First-principles data

formula & symmetry & functional & remark & result \\
\hline
In2BP3 & No. 44 & DFT (PBEsol) & - & lowest Γ-point phonon frequency excluding acoustic modes (imaginary reported as negative) 59.67 1/cm \\
AgPt2Zr & No. 139 & r2SCAN meta-GGA & - & lowest Γ-point phonon frequency excluding acoustic modes (imaginary reported as negative) 116.3 1/cm; ab-plane electron-phonon resistivity at 300 K 12.45 μΩ cm; phonon contribution to the c-axis resistivity at 300 K 6.644 μΩ cm; EPC constant λ 0.170; conduction-electron mean free path at 300 K 16.29 nm \\
VO (vanadium monoxide) & No. 129 & MACE-MPA-0 (machine-learned potential) & doubtful: it relaxed to a cell whose proportions differ from the given one's by over 8% & lowest Γ-point phonon frequency excluding acoustic modes (imaginary reported as negative) 77.60 1/cm \\
BaSrZn2SiGa & No. 156 & PET-MAD-S 1.6 (machine-learned potential) & - & lowest Γ-point phonon frequency excluding acoustic modes (imaginary reported as negative) 67.18 1/cm \\